First-principles data

| compound | space group | system | theory | remark | result |
|---|---|---|---|---|---|
| monoclinic HfO2 | P21/c | Au on Hf's site, net spin 1 μB at charge -4 and 0 μB at charge -5 | HISS | it has rearranged away from the named sites; one charge is never the lowest (negative U); an unsure charge correction; such values missed their lab check | vertical optical emission energy, conduction band to defect, charge -4 before capture 0.11 eV; vertical optical transition energy for electron ionization at q = -5 2.89 eV |
| α-quartz SiO2 | P3221 | B replacing Si paired with a missing O atom, net spin 1 μB at charge 0 and 0 μB at charge -1 | DFT (r2SCAN) | the pair isn't bound at some charges; such energies were too low in their lab check | vertical optical emission energy, conduction band to defect, charge 0 before capture 0.44 eV; vertical optical transition energy for electron ionization at q = -1 4.99 eV; photon energy of vertical emission on hole capture at charge -1, if radiative 1.62 eV; E_opt (vertical), hole photoionization to the valence band from charge 0 6.16 eV |
| beta-Si3N4 | - | Bi replacing Si, net spin 0 μB at charge -1 and 1 μB at charge -2 | HISS | it has rearranged away from the named sites; such values missed their lab check | vertical optical emission energy, conduction band to defect, charge -1 before capture 0.07 eV; vertical optical transition energy for electron ionization at q = -2 2.27 eV; photon energy of vertical emission on hole capture at charge -2, if radiative 4.35 eV; E_opt (vertical), hole photoionization to the valence band from charge -1 6.55 eV |
| Si-I | - | substitutional N, net spin 0 μB at charge +1 and 1 μB at charge 0 | DFT (r2SCAN) | such energies were too low in their lab check | vertical optical emission energy, conduction band to defect, charge +1 before capture 0.34 eV; E_opt (vertical), hole photoionization to the valence band from charge +1 0.43 eV |
| 4H-SiC | P63mc | Ni on Si's site, on the hexagonal site of Si, net spin 3 μB at charge -1 and 2 μB at charge -2 | hybrid DFT (HSE06) | such energies were too low in their lab check | vertical optical emission energy, conduction band to defect, charge -1 before capture 0.57 eV; vertical optical transition energy for electron ionization at q = -2 1.17 eV; photon energy of vertical emission on hole capture at charge -2, if radiative 1.97 eV; E_opt (vertical), hole photoionization to the valence band from charge -1 2.57 eV |
| corundum (Al2O3) | - | Ru replacing Al, net spin 2 μB at charge +1 and 1 μB at charge 0 | hybrid DFT (HSE06) | such energies were too low in their lab check | vertical optical emission energy, conduction band to defect, charge +1 before capture 4.37 eV; vertical optical transition energy for electron ionization at q = 0 6.40 eV; photon energy of vertical emission on hole capture at charge 0, if radiative 1.71 eV; E_opt (vertical), hole photoionization to the valence band from charge +1 3.75 eV |
| sinoite (Si2N2O) | - | missing N atom, net spin 0 μB at charge +1 and 1 μB at charge 0 | HISS | the same atoms are lower as another defect; such values missed their lab check | vertical optical emission energy, conduction band to defect, charge +1 before capture 2.37 eV; vertical optical transition energy for electron ionization at q = 0 5.33 eV; photon energy of vertical emission on hole capture at charge 0, if radiative 2.10 eV; E_opt (vertical), hole photoionization to the valence band from charge +1 5.06 eV |
| CuAu-I ordered In0.5Ga0.5As | P-4m2 | Pt replacing Ga, net spin 0 μB at charge +1 and 1 μB at charge 0 | DFT (r2SCAN) | the spin is unsure; such energies were too low in their lab check | vertical optical emission energy, conduction band to defect, charge +1 before capture 0.14 eV; vertical optical transition energy for electron ionization at q = 0 0.25 eV; E_opt (vertical), hole photoionization to the valence band from charge +1 0.16 eV |
| monoclinic InGaZnO4 | P2/m | Li replacing Zn paired with a H interstitial, with its cations ordered, net spin 1 μB at charge +1 and 0 μB at charge 0 | HISS | such values missed their lab check | vertical optical emission energy, conduction band to defect, charge +1 before capture 1.98 eV; E_opt (vertical), hole photoionization to the valence band from charge +1 2.06 eV |
| cubic C | Fd-3m | substitutional Ga, net spin 2 μB at charge +1 and 1 μB at charge 0 | HISS | such values missed their lab check | vertical optical emission energy, conduction band to defect, charge +1 before capture 5.51 eV; E_opt (vertical), hole photoionization to the valence band from charge +1 0.51 eV |
| monoclinic Ga2O3 | - | Hg replacing Ga, on the Ga site with 6 O neighbours at a mean 2.00 Å, net spin 1 μB at charge 0 and 0 μB at charge -1 | HISS | such values missed their lab check | vertical optical emission energy, conduction band to defect, charge 0 before capture 2.10 eV; vertical optical transition energy for electron ionization at q = -1 4.38 eV |
| wurtzite GaN | P63mc | P on N's site, net spin 1 μB at charge +1 and 0 μB at charge 0 | HISS | such values missed their lab check | vertical optical emission energy, conduction band to defect, charge +1 before capture 3.14 eV; E_opt (vertical), hole photoionization to the valence band from charge +1 0.92 eV |
| zinc-blende Si0.5Ge0.5 | F-43m | missing Ge atom, an ordered alloy, net spin 1 μB at charge -1 and 2 μB at charge -2 | DD-r2SCAN | the same atoms are lower as another defect; the spin is unsure; such values missed their lab check | vertical optical emission energy, conduction band to defect, charge -1 before capture 0.15 eV; vertical optical transition energy for electron ionization at q = -2 0.48 eV; photon energy of vertical emission on hole capture at charge -2, if radiative 0.62 eV; E_opt (vertical), hole photoionization to the valence band from charge -1 0.94 eV |
| monoclinic ZrO2 | P21/c | Cr replacing Zr, net spin 2 μB at charge 0 and 3 μB at charge -1 | DD-r2SCAN | such values missed their lab check | vertical optical emission energy, conduction band to defect, charge 0 before capture 3.00 eV; vertical optical transition energy for electron ionization at q = -1 5.45 eV |
| wurtzite AlN | - | Cd replacing Al, net spin 1 μB at charge 0 and 0 μB at charge -1 | DFT (r2SCAN) | such energies were too low in their lab check | vertical optical emission energy, conduction band to defect, charge 0 before capture 3.77 eV; vertical optical transition energy for electron ionization at q = -1 4.68 eV; photon energy of vertical emission on hole capture at charge -1, if radiative 0.22 eV; E_opt (vertical), hole photoionization to the valence band from charge 0 1.13 eV |